a free-standing (010) film of 6 cation layers cut from polar orthorhombic (Pca21) Hf0.5Zr0.5O2 (polar axis c, Hf and Zr in alternate planes, with 2 NH3 taken up on each face per 27 Å² cell) was studied in HSE06 on r2SCAN+rVV10 geometries (remark: not checked against measurements; sensitive to the arrangement of H), where its magnitude of the difference between its faces' vacuum levels equals 0.00 eV and its change in ionisation energy from the bare film (from the bulk band edge, mean of both faces) equals -3.28 eV.

the dissociative (e,2e) reaction of gas-phase YF$_{2}$ leading to neutral YF and the F⁺ ion was studied in r2SCAN-D4//ωB97X-D3(BJ) (remark: not checked against measurements), where its thermochemical threshold energy at 0 K equals 24.26 eV.

Within r2SCAN meta-GGA, an O atom (bonded to 2 In and 2 Zn; 3.97 Å from the defect) at interstitial H (charge -1; as H on metal; nearest metals Zn at 1.8 Å, Zn at 1.9 Å, In at 2.1 Å, Zn at 2.9 Å and Zn at 3.0 Å) in non-crystalline In-Zn oxide of metal composition In:Zn = 1:3 (remark: not checked against measurements; a learned potential made the glass; usually not the lowest form at this charge; without the cell's charged background, about 0.2 eV higher per unit of positive charge; with the core hole its sign may differ) is found to have an initial-state O 1s binding-energy shift (relative to its element's mean in the defect-free film) of -0.11 eV and an initial-state O 1s binding-energy shift (relative to the same atom without the defect) of -0.06 eV.

an α-PbO$_{2}$-type TiO$_{2}$ supercell (8 formula units) containing 1 La_Ti and 1 Cl_O substitutional defects (most stable configuration found, fully relaxed cell) was studied in HSE06 on r2SCAN+rVV10 geometries (remark: the same calculation in r2SCAN+rVV10 missed its lab check; the α-PbO2-type cell is partly reconstructed; these methods wrongly put other TiO2 phases below rutile; the α-PbO2-type cell's phonons weren't tested), where its energy relative to the rutile phase equals 56.0 meV per formula unit.

A defect pair of a C-on-Si substitution and a C-on-O substitution in α-quartz silica [P3$_{2}$21, trigonal] (spin-1/2 center with charge +1 and roughly C1 symmetry) was studied in PBEsol on HSE06 geometries, where its net spin on all the C atoms equals 0.63 electrons, its net spin on all the O atoms equals 0.34 electrons and its net spin on all the Si atoms equals 0.02 electrons.

A defect pair of a F interstitial defect and a vacancy on the Si sublattice in zinc-blende SiGe [F-43m, cubic] (chemically ordered alloy, total spin moment of 0 μ_B in the +1 charge state and 1 μ_B in the 0 charge state) was studied in r2SCAN meta-GGA (remark: the same atoms are lower as another defect; such barriers missed their lab check, and real ones can be far lower), where its Marcus capture barrier (electron capture at charge +1) equals 0.62 eV, its classical capture barrier from the configuration-coordinate curves (hole capture at charge 0) equals 0.00 eV and its Marcus capture barrier (hole capture at charge 0) equals 0.00 eV.

Within rev-vdW-DF2, CHC(O)CHCCHC* → CCHCCHCO* + CH* on Ru(0001) is found to have a C-C distance in the transition state (breaking bond) of 1.84 Å, a magnitude of the transition state's imaginary frequency (rigid slab) of 337 cm-1, a net Bader charge on the adsorbate in the transition state of -1.43 e and a zero-point correction to the forward barrier of -0.08 eV.

Within ωB97M-V//ωB97X-D3(BJ), gaseous GaCl(NC4H8) (name: chloro(pyrrolidino)gallium) (remark: not checked against measurements) is found to have an adiabatic electron affinity of 2.43 eV.

Within ωB97X-D3(BJ), gaseous MnF3 (name: manganese trifluoride) is found to have a harmonic wavenumber (mode 1 of 6 in ascending order) of 169 cm-1, a harmonic wavenumber (mode 2 of 6 in ascending order) of 183 cm-1, a harmonic wavenumber (mode 3 of 6 in ascending order) of 187 cm-1, a harmonic wavenumber (mode 4 of 6 in ascending order) of 664 cm-1, a harmonic wavenumber (mode 5 of 6 in ascending order) of 737 cm-1 and a harmonic wavenumber (mode 6 of 6 in ascending order) of 777 cm-1.

An O atom (neighbours Zn at 1.90 Å (which has 4 O), Ga at 1.97 Å (5 O), Zn at 2.02 Å (4 O), Zn at 2.24 Å (4 O)) in non-crystalline Ga-Zn oxide of metal composition Ga:Zn = 1:2 (no defects, quench #2) was studied in r2SCAN ΔSCF (remark: not checked against measurements; a learned potential made the glass), where its core-level O 1s binding-energy shift (relative to its element's mean in the defect-free film) equals 0.22 eV.

Within LAK on r2SCAN geometries, an O atom (bonded to 3 In and 1 Zn; 3.23 Å from the defect) at an O vacancy holding one H (charge -1; as H on metal; the missing O was bonded to 1 In and 2 Ga; nearest metals Ga at 1.8 Å, In at 2.1 Å, Ga at 2.7 Å, In at 3.2 Å and Zn at 3.3 Å) in amorphous In-Ga-Zn oxide (In:Ga:Zn = 2:1:1) (remark: such values missed their lab check; a learned potential made the glass; it may ionize in a larger cell; metals trap two of the electrons, and in HSE06 such forms are almost never as stable as charge +1; includes a lasting rearrangement of the glass) is found to have a quadrupole coupling C_Q of ¹⁷O of 2.29 MHz.

Mg-V co-doped wurtzite AlN with 16.7% Mg and 8.33% V on the cation sites (unstressed, disorder represented by a single Al$_{36}$Mg$_{8}$V$_{4}$N$_{48}$ quasirandom cell) was studied in DFT (PBEsol) (remark: the same calculation in HSE06 missed its lab check), where its computed band gap (counting any defect levels) equals 0.8 eV.

Within LC-ωPBE-D3(BJ)/SMD//B3LYP-D4, the cleavage of the Si–Cl bond in SiH(SiH$_{3}$)$_{2}$–Cl (a cluster model of halogen-etched silicon) by HF in aqueous solution (with 3 extra explicit water molecules and 1 M etchant, via an associative route) (remark: this method missed its lab check; in ωB97M-V/SMD it lies below a neighboring minimum, so is no barrier from that side) is found to have a Gibbs energy of the second transition state relative to the separated reactants (Si-Cl breaks and H transfer, 25 °C) of 4.5 kJ/mol.

A Li-on-Be substitution in wurtzite beryllium oxide (defects of charge -1 at 1×10²⁰ cm⁻³, no scattering by free electrons or holes, mean over crystal directions) was studied in PBEsol (partly with r2SCAN force constants) + T-matrix and Boltzmann transport (remark: the same calculation in r2SCAN missed its lab check on dopants that give free carriers; the defect's scattering is probably a little low), where its lattice thermal conductivity at 200 K equals 404 W/(m K), its lattice thermal conductivity at 400 K equals 181 W/(m K) and its lattice thermal conductivity at 600 K equals 118 W/(m K).

Within r2SCAN + SOC, YGaI [P-3m1, trigonal] (cell and coordinates from the r²SCAN meta-GGA) (remark: without dispersion, so weakly bound layers or chains may lie too far apart) is found to have a product ρλ of resistivity and mean free path (constant mean free path, along a) of 80.9 ×10⁻¹⁶ Ω m², a product ρλ of resistivity and mean free path (constant mean free path, along c) of 281 ×10⁻¹⁶ Ω m² and a product ρλ of resistivity and mean free path (constant mean free path, from the conductivity's mean over directions) of 106 ×10⁻¹⁶ Ω m².

Within r2SCAN+rVV10, Ru adatom on a free-standing 1H-MoSe$_{2}$ monolayer with two neighbouring V_Se2 column vacancies, top and bottom Se missing in each (at the relaxed adatom position) is found to have a Bader charge of Ru of -0.11 e, a Hirshfeld moment of Ru of 0.56 μB, a net spin moment of 0 μB, a shortest Ru-Mo distance of 2.44 Å and a shortest Ru-Se distance of 2.52 Å.